Computed values

According to ωB97M-V//ωB97X-D3(BJ), dissociative electron attachment to gas-phase SiF2(NCO) producing SiF2⁻ and NCO (remark: not checked against measurements) has a thermochemical reaction threshold ΔE(0 K) of 2.56 eV.
At the transition-state theory on rev-vdW-DF2//r²SCAN+rVV10 level, the reaction [C6H4N3]* + MoCl5 → Cl* + [C6H4N3]MoCl4 at a full inhibitor layer of benzotriazole (bound by benzotriazole + OH* → C6H4N3* + H2O; 2.1 per nm²) on a-SiO2 with an OH site density of 4.1 sites/nm² (lateral cell area 1.45 nm², under 10 Pa of gas) (remark: not checked against measurements; from a constrained structure, not a true saddle; one patch of a glass that a learned potential made; the slab has a lower form; with estimated vibrations) shows a log10(k/s⁻¹) from the adsorbed state at 400 °C of -1.9.
At the r²SCAN level, a Zn atom (bonded to 4 O; 3.53 Å from the defect) at an O vacancy (charge 0; the missing O was bonded to 3 Ga; nearest metals Ga at 1.5 Å, Ga at 1.7 Å, Ga at 2.6 Å, Ga at 3.4 Å and Zn at 3.4 Å) in a-In–Ga–Zn–O with cation ratio In:Ga:Zn = 1:2:1 (remark: such values missed their lab check; a learned potential made the glass) shows a ⁶⁷Zn C_Q of -21.3 MHz and an EFG asymmetry parameter η of 0.40.
At the r²SCAN+rVV10 level, polar orthorhombic (Pca21) Hf0.5Zr0.5O2 with Nb on 12.5% of the cation sites and N on 6.25% of the anion sites (all stresses relaxed to zero, one SQS model Hf14Zr14Nb4O60N4, homogeneous (not domain-wall) switching with polar and spacer layers swapped) (remark: another path to the same state is lower) shows a volume per cation at the transition state of 35.42 Å3 and a calculated band gap (at the transition state) of 3.12 eV.
At the r²SCAN on HSE06 geometries level, a defect pair of substitutional Zn and F at an interstitial site in diamond cubic elemental silicon (charge +1, spin 1, about Cs symmetry, nucleus: Si with 3 Si at 2.32 to 2.34 Å and 1 Zn at 2.44 Å, with the most spin) (remark: the ground state is unsure; not fully relaxed; sensitive to the k-mesh; the isotropic part lacks core polarization) shows a Fermi-contact hyperfine coupling a for silicon-29 of -26.1 MHz and an axial component b of the ²⁹Si hyperfine tensor (A∥ = a + 2b) of -14.0 MHz.
According to PBE0-D3(BJ)//ωB97X-D3(BJ), the gas-phase dissociative ionization e⁻ + Nb(NtBu)Br → NbBr⁺ + NtBu + 2 e⁻ (remark: not checked against measurements) has a thermochemical reaction threshold ΔE(0 K) of 12.45 eV.
According to HSE06 on r²SCAN geometries, a Ga atom (neighbours O at 1.82, 1.85 and 1.88 Å; H at 1.59 Å; nearest metal Ga at 2.93 Å; 1.59 Å from the defect) at an O vacancy holding one H (charge +1; as H on metal; the missing O was bonded to 1 In, 1 Ga and 2 Zn; nearest metals Ga at 1.7 Å, In at 2.2 Å, Zn at 2.9 Å, Zn at 3.0 Å and Zn at 3.0 Å) in amorphous In-Ga-Zn oxide (In:Ga:Zn = 3:1:2) (remark: such values missed their lab check; a learned potential made the glass; includes a lasting rearrangement of the glass) has a ⁷¹Ga QCC (C_Q) of 14.3 MHz and an EFG asymmetry parameter η of 0.35.
According to RPBE, V_Si on the Si-terminated (010) surface of CrB-type ZrSi (bulk-truncated surface, most stable termination) (remark: the same calculation in r2SCAN missed its lab check on pure metals' adatoms) has an Em∥, migration barrier in the [001] direction of 1.86 eV, a total activation energy of diffusion (E_form + E_mig) in the [001] direction, stoichiometric crystal at 300 °C of 3.31 eV, an Em (⊥ [001]) of 2.07 eV and an effective diffusion barrier across [001], formation energy plus migration barrier, stoichiometric crystal at 300 °C of 3.52 eV.